Compound & Space group & System & Theory & Remark & Result \\
\hline
Si(111), with one H on each top Si atom, then modified (added HF: 2.6 per nm²) & - & recoil ejection of F from the surface, kick along the outward normal to the F atom, which has 1 F-Si bond to the surface and is outermost, 1.15 nm² cell at 0 K & RPBE on r²SCAN geometries & the same calculation in r2SCAN missed its lab check on differences between elements' cohesive energies & frozen-atom removal energy (to take neutral F far away with every atom frozen) 6.44 eV \\
gaseous SnMe2(OH) & - & name: hydroxodimethyltin & G0W0@ωB97X-D3(BJ)//ωB97X-D3(BJ) & not checked against measurements & binding energy of occupied level 7 (counted from the highest, with levels of like energy grouped) 13.7 eV; binding energy of occupied level 8 (counted from the highest, with levels of like energy grouped) 14.0 eV; binding energy of occupied level 9 (counted from the highest, with levels of like energy grouped) 14.2 eV; binding energy of occupied level 10 (counted from the highest, with levels of like energy grouped) 14.5 eV; binding energy of occupied level 11 (counted from the highest, with levels of like energy grouped) 14.5 eV; binding energy of occupied level 12 (counted from the highest, with levels of like energy grouped) 16.3 eV \\
hexagonal NbN & #187 & Sn_Nb, rich limits set by the pure elements or spontaneous vacancies, ignoring other compounds & optB86b-vdW on r²SCAN geometries & not checked against measurements & solution energy (Nb-rich, Sn from bulk Sn) 5.06 eV; solution energy (N-rich, Sn from bulk Sn) 2.39 eV \\
freestanding (001)-oriented HfO2 thin film 6 cation layers thick, cut from the ferroelectric orthorhombic Pca2_1 phase & - & polar axis c, 1×2 cell, with 2 × (OH⁻ added on the positive face and H⁺ added on the negative face), doped with 1 Mg for Hf and 1 O vacancy per 52 Å² cell, dopants in the outermost cation layer at the polarization's positive face & PBEsol on r²SCAN+rVV10 geometries & the same calculation in r2SCAN+rVV10 missed its lab check; the doped film is only metastable with the dopants in the middle; includes a lasting rearrangement of the host with the dopants in the middle; includes a rearrangement of a face with the dopants in the middle & segregation energy from the film's middle (negative if favorable) -0.031 eV per Mg \\
AbC BaC-stacked ZrSSe on PtSe2, with ZrSSe ordered Se-Zr-S from the bottom & - & sites lettered from the bottom, anions in capitals, strained to a common lattice & r²SCAN+rVV10 & not checked against measurements & calculated band gap 0.7 eV \\
amorphous In-Ga oxide (In:Ga = 1:2) & - & O atom (neighbours Ga at 1.82 Å (which has 4 O), Ga at 1.85 Å (4 O), In at 2.16 Å (6 O); 3.89 Å from the defect) at an O vacancy (charge +2; the missing O was bonded to 1 In and 2 Ga; nearest metals Ga at 2.1 Å, Ga at 2.2 Å, In at 2.9 Å, In at 3.3 Å and Ga at 3.4 Å) & r²SCAN & such values missed their lab check; a learned potential made the glass & quadrupole coupling C_Q of ¹⁷O 5.98 MHz; field-gradient asymmetry η 0.32 \\
hexagonal BN & - & O_N–O_N center, at the measured lattice, charge -1, spin 1/2, about C1 symmetry, nucleus: O with 2 B at 1.37 Å, part of the defect, 2.56 Å from the atom with the most spin & DD-PBE0 on HSE06 geometries & - & isotropic ¹⁷O hyperfine coupling a -4.06 MHz; axial ¹⁷O hyperfine coupling b (A∥ = a + 2b) -0.69 MHz; net spin on the atom (in its Voronoi cell) 0.008 electrons \\
reaction Pt(CH2)(CH3)(cod)* → Pt(CH3)(cod)* + CH2* on Pt(111) & - & cod: 1,5-cyclooctadiene & harmonic transition-state theory on r²SCAN+rVV10//rev-vdW-DF2 & the same calculation in rev-vdW-DF2 missed its lab check on barriers; an adsorbate's ring lies on the surface, and has nearly left its metal & log10 of the forward rate constant in s⁻¹ (200 °C) 8.0; log10 of the forward rate constant in s⁻¹ (300 °C) 9.0; log10 of the forward rate constant in s⁻¹ (400 °C) 9.7 \\
the aqueous cleavage of the Si-N bond of Si(NH2)2(OH)-NH2 (a cluster model of silicon nitride) by H3PO4 with H3O⁺ & - & 3 further explicit waters, etchant at 1 mol/L, its parts already together, associative path & r²SCAN-D4/SMD//B3LYP-D4 & this method missed its lab check; no saddle was found, so a constrained structure stands in for it & Gibbs energy of the first transition state relative to the separated reactants (Si-O forms, 25 °C) -26.7 kJ/mol \\
a Ga vacancy near the interface of Si3N4 on the polar faces of Al0.25Ga0.75N & - & 0.7 Å into the Al0.25Ga0.75N from interface 1, the metal face, (0001), of Al0.25Ga0.75N against Si3N4, at a site bonded to 4 N & r²SCAN & one site in one model; a metastable level in HSE06; the same calculation in HSE06 missed its lab check & transition level above valence band of Al0.25Ga0.75N (0/-1) 1.20 eV \\
pristine bixbyite In2O3(111) & - & etch step *In + *OH + HF(g) → *In-F + H2O(g) (HF turning OH into H2O; once the site has reacted with 1 HF), 1.78 nm² cell & r²SCAN+rVV10 & - & highest occupied level of the slab (before the step, relative to vacuum) -6.40 eV; lowest unoccupied level of the slab (before the step, relative to vacuum) -5.01 eV; highest occupied level of the slab (after the step, with any gaseous product gone, relative to vacuum) -6.66 eV; lowest unoccupied level of the slab (after the step, with any gaseous product gone, relative to vacuum) -5.27 eV \\
zincblende GaAs & #216 & N_i, net spin 0 μB at charge +1 and 1 μB at charge 0, in a metastable form at charge +1 & r²SCAN & one charge would lose its carrier to a band & mass-weighted displacement ΔQ between the charge states (+1/0) 1.01 amu^½ Å; largest displacement of an atom between the charge states (+1/0) 0.03 Å \\